compound  system  theory  remark  result
AlH(N(CH3)3) adsorbed on Al/Cu-terminated η2-CuAl(001) (axes b < c < a)  -  RPBE//rev-vdW-DF2  the same calculation in rev-vdW-DF2 missed its lab check  formation energy (against Al(s), CH4(g), NH3(g) and H2(g)) 2.66 eV
SiH$_{3}$SiHSiH$_{3}$ on Ni/Si-terminated NiSi(111) in the presence of preadsorbed PF$_{3}$ (2.6 × 10¹⁴ cm⁻²)  supercell area of 1.16 nm²  RPBE//rev-vdW-DF2  the same calculation in rev-vdW-DF2 missed its lab check on clean surfaces  formation energy (against SiH4(g) and H2(g)) 0.47 eV; change in adsorption energy from the clean surface (positive if weaker) 0.78 eV
C_i near the SiO$_{2}$/4H-SiC(0001) and (000-1) interfaces (structure model 3)  0.6 Å into the amorphous SiO2 from interface 2, the C face, (000-1), of 4H-SiC against SiO2, bonded to 1 C + 1 O at charge +2, bonded to 1 C + 1 H + 2 Si at charge -2, Fermi level at the VBM of 4H-SiC, against graphite  HISS  one site in one model; includes a wider rearrangement of the stack; not checked against measurements  formation energy (charge 0) 3.03 eV
oxygen interstitial close to the amorphous Al$_{2}$O$_{3}$/amorphous In$_{3}$GaZn$_{2}$O$_{8}$ interface  2.4 Å into the amorphous In3GaZn2O8 from interface 1, bonded to 2 Ga + 1 O at charge +2, bonded to 2 Ga + 1 Zn at charge -2, Fermi level at the VBM of amorphous In3GaZn2O8, against O2 molecules  HISS  one site in one model; its depth differs with its charge; not checked against measurements  formation energy (charge -1) 4.04 eV
F on O's site in amorphous In-Ga oxide (In:Ga = 1:5)  at an O site originally bonded to Ga at 1.84 Å, Ga at 1.90 Å, Ga at 1.98 Å, Fermi level at the conduction band minimum, against ½F2 and ½O2  DFT-r2SCAN  a learned potential made the glass; not checked against measurements; one site in one model  formation energy (charge +1) -0.57 eV
HCO/Ru(10-15) precovered with dmpd at a density of 1.2 nm⁻²  1.69 nm² cell, dmpd: 2,4-dimethylpentadienyl  r2SCAN+rVV10//rev-vdW-DF2  the same calculation in rev-vdW-DF2 missed its lab check on clean surfaces  formation energy (against CH4(g), H2O(g) and H2(g)) 0.62 eV
SiH3SiHSiH3 adsorbed on Si-terminated CoSi2(111) precovered with 0.7 iPr-dad per nm²  1.49 nm² cell, iPr-dad: 1,4-diisopropyl-1,4-diazabutadiene  RPBE//rev-vdW-DF2  the same calculation in rev-vdW-DF2 missed its lab check on clean surfaces; a pose with a barely broken bond is lower; an adsorbed state may be short-lived  formation energy (against SiH4(g) and H2(g)) -0.08 eV
interface-adjacent O vacancy for o-Hf$_{0.5}$Zr$_{0.5}$O$_{2}$(100) on a-Al$_{2}$O$_{3}$  1.9 Å into the amorphous Al2O3 from interface 2, at a site bonded to 3 Al, Fermi level at the VBM of orthorhombic Hf0.5Zr0.5O2, against O2 molecules  HISS  one site in one model; a lower structure may be missing; not checked against measurements  formation energy (charge +2) -2.08 eV
SiI adsorbed on Si/Ti-terminated C54-TiSi2(131) (axes a < b < c)  -  optB88-vdW//rev-vdW-DF2  the same calculation in rev-vdW-DF2 missed its lab check; some starts fell apart, so it may be short-lived  formation energy (against SiH4(g), HI(g) and H2(g)) -2.31 eV
Cp adsorbed on Ir(111) precovered with 3.9 N per nm²  supercell area of 1.03 nm²  rev-vdW-DF2  this method missed its lab check on clean surfaces  formation energy (against CH4(g) and H2(g)) 4.09 eV; change in adsorption energy from the clean surface (positive if weaker) 0.42 eV
near-interface O interstitial in HfO$_{2}$/Si(001)  0.6 Å into the Si from interface 2, the lower (001) face of Si against HfO2, bonded to 2 Si at charge +2, bonded to 2 Si at charge 0, Fermi level at the VBM of Si, against O2 molecules  HISS  one site in one model; not checked against measurements  formation energy (charge +2) -5.37 eV; formation energy (charge +1) -4.13 eV; formation energy (charge 0) -4.25 eV
NH$_{2}$NH adsorbed on Mo(110) with a precoverage of 1.1 C$_{6}$H$_{6}$ nm⁻²  supercell area of 1.75 nm²  rev-vdW-DF2  this method missed its lab check on clean surfaces  formation energy (against NH3(g) and H2(g)) -0.28 eV